3C-SiC [F-43m] (+3% biaxial strain in the (111) plane) was studied in PBE+D3, where its hole effective mass m_h* harmonically averaged over directions equals 0.501 mₑ, its strain energy E_s equals 30.75 meV per atom and its mean in-plane stress σ_∥ (positive = tensile) equals 15.49 GPa. In experiments on unstrained SiC (3C, F-43m), the hole mass is 0.45 m_e.
Within GGA-PBE, alpha-NaVO3 (-2% biaxial strain in the (001) plane) (remark: doubtful) is found to have a hole effective mass m_h* harmonically averaged over directions of 4.445 mₑ.
KO4Br [I4_1/a] was studied in GGA-PBE, where its hole effective mass m_h* harmonically averaged over directions equals 6.401 mₑ.
SnSiO4 [Cmmm] (+2.25% shear strain between [001] and [010]) was studied in LDA, where its hole effective mass m_h* harmonically averaged over directions equals 1.298 mₑ, its strain energy E_s equals 1.295 meV per atom and its tangential stress equals 1.917 GPa.
ScSi2NbO8 [I-4m2] (+3.6% biaxial strain in the (001) plane) was studied in RPBE, where its hole effective mass m_h* harmonically averaged over directions equals 2.232 mₑ.
Within r²SCAN, matlockite-type SrFCl [P4/nmm] is found to have a hole effective mass m_h* harmonically averaged over directions of 1.565 mₑ.
Within r²SCAN, InAl5N6 [Cm] (+2.4% biaxial strain in the (100) plane, other dimensions held) (remark: doubtful) is found to have a hole effective mass m_h* harmonically averaged over directions of 1.052 mₑ.
Within GGA-PBEsol, brownmillerite Ba2In2O5 (+2% uniaxial strain along [100]) (remark: doubtful) is found to have a hole effective mass m_h* harmonically averaged over directions of 0.694 mₑ.
A 2D sheet of CdPbO2 was studied in GGA-PBEsol, where its hole effective mass m_h* harmonically averaged over directions equals 0.574 mₑ.
TlSe-type TlInTe2 was studied in GGA-PBE, where its hole effective mass m_h* harmonically averaged over directions equals 0.439 mₑ.
Within r²SCAN, Sc2TaNbO8 [P2] (remark: doubtful) is found to have a hole effective mass m_h* harmonically averaged over directions of 2.532 mₑ.
Within rev-vdW-DF2, ZrI4 [P-43m] (remark: doubtful) is found to have a hole effective mass m_h* harmonically averaged over directions of 1.225 mₑ.